Calculated properties

[r²SCAN+rVV10] clean Al(111) surface, surface Al atom (bonded to 6 Al, and to C of the adsorbate; 0.6 Å above the adsorbate-free surface's top heavy atom) beside reacted InMe3 (split into C2H6In (on Al) and CH3 (on Al)), adsorbed at a surface density of 0.91 × 10¹⁴ per cm² (remark: other products may be lower): shortest Al-Al bond distance = 2.87 Å, maximum Al–Al bond length = 2.90 Å, interatomic distance of the Al-C bond (substrate to adsorbate) = 2.01 Å